Simulation summary

compound & space group & system & measured & functional & remark & result \\
\hline
Ti6In2N & #225 & - & - & WC & - & average DOS within approximately ±0.2 eV of the Fermi level 1.470 states/eV per atom \\
NiAs-type AlAs & P63/mmc & +2.4% biaxial strain in the (0001) plane, other dimensions held & - & r2SCAN-L & - & average DOS within approximately ±0.2 eV of the Fermi level 0.164 states/eV per atom; average electron speed at the Fermi level 7.114 10⁵ m/s; strain energy 12.20 meV per atom; average in-plane normal stress (+ tensile, − compressive) 4.514 GPa \\
AuPd & #59 & - & - & vdW-DF3-opt1 & - & average DOS within approximately ±0.2 eV of the Fermi level 0.929 states/eV per atom \\
Cu3Au-type VPt3 & - & +3% uniaxial strain along [001], other dimensions held & unstrained VPt3 (phase not stated): ordered moment = 1 μB (for V, 1.7 K, atomically ordered) & r2SCAN+SOC & - & average DOS within approximately ±0.2 eV of the Fermi level 0.947 states/eV per atom; largest local spin magnetic moment μ_spin 1.715 Bohr magnetons; highest atom-resolved orbital moment m_L in absolute value 0.050 Bohr magnetons \\
Ca2AgAl7 & P-4m2 & on the lattice of La2AgAl7 & - & rev-vdW-DF2 & - & average DOS within approximately ±0.2 eV of the Fermi level 0.269 states/eV per atom \\
MgCuP & #189 & - & - & r2SCAN+rVV10 & - & average DOS within approximately ±0.2 eV of the Fermi level 0.014 states/eV per atom \\
TiIrRuSn & #119 & - & - & HSE & - & average DOS within approximately ±0.2 eV of the Fermi level 0.233 states/eV per atom; average electron speed at the Fermi level 7.553 10⁵ m/s \\
MoCu & #51 & - & - & WC & - & average DOS within approximately ±0.2 eV of the Fermi level 0.750 states/eV per atom; average electron speed at the Fermi level 3.752 10⁵ m/s \\
Ba2MgIn3 & #8 & at 1.5 GPa & - & rev-vdW-DF2 & - & average DOS within approximately ±0.2 eV of the Fermi level 0.531 states/eV per atom \\
Sc3CoAl3Ge2 & P-62m & +0.5% biaxial strain in the (10-10) plane & - & r2SCAN+rVV10 & - & average DOS within approximately ±0.2 eV of the Fermi level 0.293 states/eV per atom; strain energy 0.665 meV per atom; average in-plane normal stress (+ tensile, − compressive) 1.224 GPa \\
NiAlGe & F-43m & at 16 GPa & - & AM05 & - & average DOS within approximately ±0.2 eV of the Fermi level 0.309 states/eV per atom; average electron speed at the Fermi level 9.454 10⁵ m/s \\
Ti3TaIn2 & #164 & - & - & r2SCAN+SOC & - & average DOS within approximately ±0.2 eV of the Fermi level 0.712 states/eV per atom \\
ZrFe2Ga & Fm-3m & - & - & MS2 & - & average DOS within approximately ±0.2 eV of the Fermi level 1.157 states/eV per atom; average electron speed at the Fermi level 1.952 10⁵ m/s; spin polarization near the Fermi level -68.66 %; largest local spin magnetic moment μ_spin 0.429 Bohr magnetons \\
CaHfSb & P4/nmm & - & - & OFR2 & - & average DOS within approximately ±0.2 eV of the Fermi level 0.337 states/eV per atom \\
Ag3AuSe2 & #155 & +1% uniaxial strain along [11-20] & - & GGA-PBEsol & - & average DOS within approximately ±0.2 eV of the Fermi level 0.065 states/eV per atom; strain energy 0.156 meV per atom; uniaxial stress (+ tensile, − compressive) 0.240 GPa \\
Fe3Co4Ge & #123 & - & - & r2SCAN+rVV10 & - & average DOS within approximately ±0.2 eV of the Fermi level 0.271 states/eV per atom; spin polarization near the Fermi level 13.82 %; largest local spin magnetic moment μ_spin 3.153 Bohr magnetons \\
PtRh2 & #63 & - & - & GGA-PBEsol & - & average DOS within approximately ±0.2 eV of the Fermi level 1.838 states/eV per atom; G_H 100.6 GPa; polycrystalline Young's modulus (Hill) 270.6 GPa; polarization-averaged intraband plasma energy 7.192 eV; mean ρ_0 × λ over crystal directions 4.092 10⁻¹⁶ Ω m²; Poisson's ratio (Hill) 0.345 \\
YPt2In & Fm-3m & - & - & HSE & - & average DOS within approximately ±0.2 eV of the Fermi level 0.360 states/eV per atom; average electron speed at the Fermi level 9.911 10⁵ m/s \\
Sn2ZrSe6 & #148 & -3.6% biaxial strain in the (0001) plane, other dimensions held & - & rVV10 & - & average DOS within approximately ±0.2 eV of the Fermi level 0.265 states/eV per atom; strain energy 25.36 meV per atom; average in-plane normal stress (+ tensile, − compressive) -4.573 GPa \\
TiCu3 & #221 & - & - & MS1 & - & average DOS within approximately ±0.2 eV of the Fermi level 1.212 states/eV per atom; average electron speed at the Fermi level 2.773 10⁵ m/s; spin polarization near the Fermi level 43.80 %; largest local spin magnetic moment μ_spin 0.912 Bohr magnetons \\
ZrVS4 & #8 & on the lattice of ZrMoS4 & - & rVV10 & - & average DOS within approximately ±0.2 eV of the Fermi level 0.418 states/eV per atom; spin polarization near the Fermi level 75.79 %; largest local spin magnetic moment μ_spin 0.914 Bohr magnetons \\
PtCoO2 & R-3m & +2.4% biaxial strain in the (0001) plane & - & GGA-PBEsol & doubtful: the average over energy may be far from the value at the Fermi level itself, and can even change the other way & average DOS within approximately ±0.2 eV of the Fermi level 0.137 states/eV per atom \\
ZnGa3Y4 & #44 & - & - & r²SCAN & - & average DOS within approximately ±0.2 eV of the Fermi level 0.674 states/eV per atom \\
ScAlGa & #139 & - & - & r2SCAN+rVV10 & - & average DOS within approximately ±0.2 eV of the Fermi level 0.478 states/eV per atom \\
ordered Hf0.25Ti0.5Zr0.25N & #156 & on the lattice of HfTi2MoN4 & - & GGA-PBEsol & - & average DOS within approximately ±0.2 eV of the Fermi level 0.340 states/eV per atom \\
Pd2Ag2Al & #139 & +1.5% shear strain between [100] and [001] & - & r²SCAN & - & average DOS within approximately ±0.2 eV of the Fermi level 0.250 states/eV per atom; strain energy 0.641 meV per atom; shear stress τ 0.911 GPa \\
MgSc2In & #47 & - & - & optB88-vdW & - & average DOS within approximately ±0.2 eV of the Fermi level 0.972 states/eV per atom; polarization-averaged intraband plasma energy 3.375 eV; mean ρ_0 × λ over crystal directions 15.68 10⁻¹⁶ Ω m² \\
TaNi & #123 & - & - & HSE & - & average DOS within approximately ±0.2 eV of the Fermi level 0.689 states/eV per atom; average electron speed at the Fermi level 5.723 10⁵ m/s \\
ordered Hf0.5Zr1.5P & #107 & on the lattice of HfTi3P2 & - & TM & - & average DOS within approximately ±0.2 eV of the Fermi level 0.472 states/eV per atom \\
Pd2Ge & #139 & - & - & HSE12s & - & average DOS within approximately ±0.2 eV of the Fermi level 0.248 states/eV per atom; average electron speed at the Fermi level 10.88 10⁵ m/s \\
BaGeN & #166 & - & - & vdW-DF-cx & - & average DOS within approximately ±0.2 eV of the Fermi level 1.087 states/eV per atom \\
Ta5Au & #12 & - & - & r2SCAN+rVV10 & - & average DOS within approximately ±0.2 eV of the Fermi level 0.750 states/eV per atom \\